Calculations on Co3Cu4Ni [Pm] with HSE06 yield a DOS within ~0.4 eV of EF of 0.280 states/eV per atom, a spin polarization near EF of -27.09 % and a maximum spin magnetic moment on a single atom of 2.008 μB. With r2SCAN, we obtain for Si substituting for Al (site 1 of 3) in FeAl6 [Cmcm] (1 in 24) a DOS within ~0.4 eV of EF of 0.304 states/eV per atom. Calculations on a neutral Pd_Si center in SrMgPdSi2 [I-4m2] (25 atoms per supercell) with HSE06 yield a DOS within ~0.4 eV of EF of 0.294 states/eV per atom. With optB88-vdW, we obtain for GaAl2PAs2 [C2/m] a DOS within ~0.4 eV of EF of 0.389 states/eV per atom.